DFT results

According to r2SCAN+rVV10, La8SiAs3Te4 (R-3m) has an interband ε2 (3 eV) of 6.9 and an interband ε2 (5 eV) of 8.9. According to r²SCAN, Fe3Rh4Zn (Pmmm) has an interband ε2 (0.5 eV) of 12, an interband ε2 (0.75 eV) of 13, an interband ε2 (1 eV) of 24, an interband ε2 (1.25 eV) of 30, an interband ε2 (1.5 eV) of 32 and an interband ε2 (2 eV) of 30. At the r²SCAN level, Zr8Al2C3N3 (P-3m1) shows an interband ε2 (3 eV) of 11 and an interband ε2 (5 eV) of 7.4. At the r²SCAN level, RuRhPt (Imm2) shows an interband ε2 (3 eV) of 18 and an interband ε2 (5 eV) of 4.0. At the r²SCAN level, LaPtSn3 (P21/m) shows an interband ε2 (3 eV) of 17 and an interband ε2 (5 eV) of 8.6. At the r²SCAN level, AgAu2 (Cmcm) shows an interband ε2 (0.5 eV) of 56, an interband ε2 (0.75 eV) of 26, an interband ε2 (1 eV) of 11, an interband ε2 (1.25 eV) of 5.0, an interband ε2 (1.5 eV) of 2.8 and an interband ε2 (2 eV) of 1.2. At the r²SCAN level, Y2Ir4ZnGa3 (P-4m2) shows an interband ε2 (3 eV) of 15 and an interband ε2 (5 eV) of 6.4. According to r²SCAN, Ca2In5Sn5 (P-1) has an interband ε2 (0.5 eV) of 171, an interband ε2 (0.75 eV) of 96, an interband ε2 (1 eV) of 58, an interband ε2 (1.25 eV) of 42, an interband ε2 (1.5 eV) of 35 and an interband ε2 (2 eV) of 22. At the r²SCAN level, Sr2GaSi (Amm2) shows an interband ε2 (0.5 eV) of 1.8, an interband ε2 (0.75 eV) of 6.2, an interband ε2 (1 eV) of 7.7, an interband ε2 (1.25 eV) of 11, an interband ε2 (1.5 eV) of 12 and an interband ε2 (2 eV) of 16. According to r²SCAN, Ni5GaB2 (Immm) has an interband ε2 (0.5 eV) of 92, an interband ε2 (0.75 eV) of 49, an interband ε2 (1 eV) of 42, an interband ε2 (1.25 eV) of 32, an interband ε2 (1.5 eV) of 26 and an interband ε2 (2 eV) of 15. At the r²SCAN level, Ca2CuGa7 (P-4m2) shows an interband ε2 (3 eV) of 20 and an interband ε2 (5 eV) of 7.0. According to r2SCAN+rVV10, Y4As2TeSe (P2/m) has an interband ε2 (0.5 eV) of 7.9, an interband ε2 (0.75 eV) of 2.7, an interband ε2 (1 eV) of 6.8, an interband ε2 (1.25 eV) of 4.8, an interband ε2 (1.5 eV) of 2.5 and an interband ε2 (2 eV) of 1.8. At the r²SCAN level, Ti2TaRh (P4/mmm) shows an interband ε2 (0.5 eV) of 72, an interband ε2 (0.75 eV) of 58, an interband ε2 (1 eV) of 48, an interband ε2 (1.25 eV) of 41, an interband ε2 (1.5 eV) of 31 and an interband ε2 (2 eV) of 21. According to r²SCAN, BaZn5Ga7 (Imm2) has an interband ε2 (0.5 eV) of 201, an interband ε2 (0.75 eV) of 113, an interband ε2 (1 eV) of 77, an interband ε2 (1.25 eV) of 64, an interband ε2 (1.5 eV) of 54 and an interband ε2 (2 eV) of 29. At the r²SCAN level, Ti2AuGa2 (P4/mbm) shows an interband ε2 (3 eV) of 15 and an interband ε2 (5 eV) of 11. At the r²SCAN level, LaPd4In6 (P-6m2) shows an interband ε2 (0.5 eV) of 98, an interband ε2 (0.75 eV) of 62, an interband ε2 (1 eV) of 44, an interband ε2 (1.25 eV) of 35, an interband ε2 (1.5 eV) of 24 and an interband ε2 (2 eV) of 15.